spinel Y2CdS4 in Fd-3m, (110) surface, ending in half a plane of Y over S by r2SCAN+rVV10 → energy of occupied surface states above the valence band maximum 0.71 eV, mean in-plane tensile surface stress 0.1 N/m
Y2Hf2O5Se2 in I4/mmm, Pm on Y's site, in the growth that favours it most by r2SCAN with HSE06 band edges → charge-state 0 formation energy (EF at the VB maximum) -0.03 eV
Sc₄RuPt₃ in P4/mmm, (001)-oriented surface, outermost layer Sc, subsurface Ru and, on the other side, outermost layer Pt, subsurface Sc, Pt, Sc and Pt by r2SCAN → mean E_surf 1.80 J m-2, average isotropic surface stress (positive = tensile) 1.7 N/m
CaSc₂O₄ (calcium scandate) in Cmcm, iron incorporated on the scandium sublattice (FeSc) by r2SCAN with HSE06 band edges (remark: further charges may be stable) → luminescence band width at 300 K for capture of a hole by the defect with charge -1 0.64 eV
AgTaS3 in Cmcm, Sr on Ag's site by HSE06 → (+1/0) thermodynamic transition level above the valence band edge 0.36 eV, (+1/0) thermodynamic transition level below the conduction band edge 0.03 eV
MoSi2-type Ti₂Pd by r2SCAN → E_form -0.5 eV/atom
BaTi₄(PO₄)₆ in R3̄, (101̄4)-oriented surface, outermost layer Ti₂O₄, subsurface O by r2SCAN → energy of occupied surface states above the valence band maximum 0.68 eV, bulk CBM minus lowest unoccupied surface-state energy 0.11 eV, mean in-plane tensile surface stress 0.7 N/m
Cs3ZnH5 in I4/mcm, self-trapped electron by r2SCAN (remark: no self-trapped carrier was found) → self-trapping energy 0.00 eV